Computed values

Al$_5$P$_2$AsN$_2$ [I-4m2] by r2SCAN (remark: doubtful: two programs disagree under PBEsol) → refractive index difference n$_e$ − n$_o$ 0.097
Zr2Ru3In [P4/mmm], on the lattice of Ta2Ru3In by HISS+SOC → N(E) within ~0.2 eV of E$_F$ 0.286 states/eV per atom
Ba$_2$ScAsO$_6$ [Fm-3m] by DD-RSH-CAM → calculated lowest direct band-gap energy E$_{dir}$ 6.033 eV
RbKP2F8 [C2] by BEEF-vdW → V/N 18.8 Å3/atom
Hg$_2$GePbBi$_4$ [I-4] by HSE06 → V/N 37.3 Å3/atom
potassium metagallate [Pna2$_1$] by HSE06 (remark: without LO-TO splitting) → top zone-centre optical mode 798 cm^-1
Pb$_3$CdSSe$_3$ [Cm] by PBEsol → ΔH$_f$ -0.52 eV atom⁻¹
K3Mg2BiO6 [C2/m] by MACE-MPA-0 (machine-learned potential) → bulk modulus K 74 GPa